Calculated properties

## Pm-3m TbZn(111) on P63/mmc AuSn(0001)
r2SCAN+rVV10 results
shortest distance across the interface: 2.58 angstrom

## ordered TiGe0.25Si1.75 (I2_12_12_1, #24)
r2SCAN results
theoretical band gap Eg: 0.00 eV

## ZrSi2(010)/LaCuO2(01-12)
r2SCAN+rVV10 results
remark: this method failed a lab check: work of separation
ideal work of separation: 1.61 J/m²

## CoSi2(111)/AlGaAs2(112) [zincblende (110)]
r2SCAN+rVV10 with HSE06 band edges results
remark: this method failed a lab check: a barrier's change between two metals on one substrate
Schottky barrier height for electrons: 0.663 eV
Schottky barrier height for holes: 1.09 eV

## Rh(111)/NaTaO3(001) interface
r2SCAN+rVV10 results
equilibrium interfacial distance d0: 1.65 angstrom

## P4/mbm Nb3B2(110) on Im-3m Mo(100), fit 4
r2SCAN+rVV10 results
ideal work of separation: 5.04 J/m²
shortest distance across the interface: 1.99 angstrom
contact potential difference Φ(Nb3B2) − Φ(Mo): 0.784 eV

## P41212 TeO2(100) on Fm-3m MgS(100)
r2SCAN+rVV10 with HSE06 band edges results
valence-band offset (TeO2 minus MgS): -1.07 eV
conduction-band offset (TeO2 minus MgS): -0.780 eV

## Ta2N(10-10)/cubic ZnS(110)
r2SCAN+rVV10 results
shortest distance across the interface: 2.06 angstrom
interface dipole Δ: -0.0997 eV

## Sr3ZnNb2O9 (P-3m1)
HSE06 results
theoretical band gap Eg: 4.35 eV

## GaAs0.5P0.5–GaAs0.375P0.625 heterointerface on a (001) In0.4375Ga0.5625P substrate
HSE06 + SOC results
conduction-band offset (GaAs0.375P0.625 minus GaAs0.5P0.5): -0.0708 eV
valence-band offset (GaAs0.5P0.5 minus GaAs0.375P0.625): 0.0199 eV
theoretical Eg(GaAs0.5P0.5): 1.79 eV
theoretical Eg(GaAs0.375P0.625): 1.74 eV

## LaScO3/La0.5Bi0.5ScO3 on LaInO3(001)
a dielectric-dependent hybrid + SOC results
remark: this method failed a lab check: barrier for electrons
conduction-band offset (La0.5Bi0.5ScO3 minus LaScO3): -1.55 eV

## PtSe2 on CdPSe3
r2SCAN+rVV10 with HSE06 band edges results
remark: this method failed a lab check: barrier for holes
valence-band offset (CdPSe3 minus PtSe2): -0.425 eV

## pretulite (ScPO4)
r2SCAN results
theoretical smallest direct gap: 5.42 eV

## Ba3Nb2O8(0001)/hexagonal MoTe2(0001)
r2SCAN+rVV10 results
ideal work of separation: 0.302 J/m²
shortest distance across the interface: 3.74 angstrom
interface dipole Δ: -0.626 eV

## P-6c2 BaTiSi3O9(11-20) on I4/m Ba2CaWO6(101)
r2SCAN+rVV10 results
ideal work of separation: 1.13 J/m²
shortest distance across the interface: 1.64 angstrom
interface dipole Δ: 3.09 eV

## BiOCl/WTeSe bilayer
r2SCAN+rVV10 results
Eb: 14.0 meV/Å²
interlayer distance d: 3.39 angstrom
interface dipole Δ: -0.0427 eV